| Formula | Case | Method | Remark | Isotropic ¹¹⁵In hyperfine coupling a [MHz] | Axial ¹¹⁵In hyperfine coupling b (A∥ = a + 2b) [MHz] |
|---|---|---|---|---|---|
| bixbyite In₂O₃ | pair made of O-site N and O-site N, charge +2, spin 1, about C2 symmetry, nucleus: In with 6 O at 2.12 to 2.23 Å, 4.83 Å from the atom with the most spin, mean of 2 alike | r²SCAN on HSE06 geometries | the isotropic part lacks core polarization | 8.34 | 0.58 |
| zinc blende InP | In-site Fe, charge -1, spin 2, about D2d symmetry, nucleus: In with 4 P at 2.54 to 2.57 Å, 4.12 Å from the atom with the most spin, mean of 4 alike | PBEsol on HSE06 geometries | a mean over unlike nuclei or directions; another electronic state than HSE06's; the isotropic part lacks core polarization | 10.2 | 0.98 |